Computed values

We ran r2SCAN on V_O–2H complex near the interface of m-HfO2(001) on a-SiO2 (at a depth of 0.7 Å in monoclinic HfO2 from interface 1) (remark: one site in one model; a metastable level in HSE06; the same calculation in HSE06 missed its lab check) and found that its ε(+2/+1) − E_VBM (monoclinic HfO2) is 4.05 eV and its ε(+1/0) − E_VBM (monoclinic HfO2) is 1.68 eV.